DFT results

Crystal & System & Theory & Remark & Ionization energy [eV] \\
\hline
ordered Sn$_{0.5}$Ge$_{0.5}$Se$_{0.5}$Te$_{0.5}$ & ultrathin sheet, in-plane uniaxial ε = -0.8%, ⊥ shortest lattice translation & LDA & doubtful & 4.2 \\
InSe & ultrathin sheet & GGA-PBE & - & 6.1 \\
Al$_2$BN$_3$ & ultrathin sheet & GGA-PBE & - & 5.3 \\
Ge$_2$PBr & ultrathin sheet, -2.4% in-plane biaxial strain & GGA-PBE & - & 5.4 \\
Sn3ZnO4 & sheet, +3% biaxial strain in its plane & r2SCAN+rVV10 & doubtful & 5.5 \\
ordered Hf$_{0.5}$Zr$_{0.5}$S$_2$ & ultrathin sheet, +2% in-plane biaxial strain & LAK & - & 7.0 \\
SnSb$_2$Te$_4$ & ultrathin sheet, -0.8% in-plane biaxial strain & GGA-PBE & - & 4.8 \\
CuAlI$_4$ & ultrathin sheet, +0.5% in-plane biaxial strain & HSE03 & - & 5.6 \\
As$_2$Se$_3$ & ultrathin sheet, uniaxial strain of -0.8% parallel to the shortest primitive vector & LDA & - & 5.4 \\
MnI$_2$ & ultrathin sheet & HSE & not the ground state & 6.3 \\
SnS & ultrathin sheet & GGA-PBEsol & - & 4.5 \\
WSSe & sheet & GGA-PBEsol & - & 5.4 \\
PbO & ultrathin sheet & GGA-PBEsol & - & 4.7 \\
MoSeTe & ultrathin sheet, uniaxial strain of +3% parallel to the shortest primitive vector & GGA-PBE & doubtful & 4.8 \\
InGaSe2 & sheet & GGA-PBEsol & - & 5.8 \\
Bi$_3$SbSe$_6$ & ultrathin sheet, in-plane uniaxial ε = +1%, ⊥ shortest lattice translation & PBE0@PBE & doubtful & 6.4 \\